Computed values

crystal	symmetry	system	functional	work function [eV]
Fe2Pd6Cu	Fmmm, no. 69	(100) face, 5.8 Å film	DFT (PBEsol)	4.91
LaIr2GeSi	I4mm, no. 107	(100) face, 8.3 Å film	HISS	4.19
β-HCoO2	-	(10-10) face, 8.2 Å film	PBEsol+U	5.56
W3Si4	I4/mmm, no. 139	(100) face, 7.9 Å film	v2-sregTM	4.64
HfTi2N	Cmmm, no. 65	(100) face, 11.4 Å film	r2SCAN meta-GGA	4.28
Ba4Mg5Y	P4/mmm, no. 123	(110) face, 11.6 Å film	DFT (PBEsol)	2.63
AgCu3	R-3m, no. 166	(11-20) face, 4.0 Å film	BEEF-vdW	4.46
Ta6Ru7	R-3m, no. 166	(10-11) face, 4.4 Å film	r2SCAN meta-GGA	4.16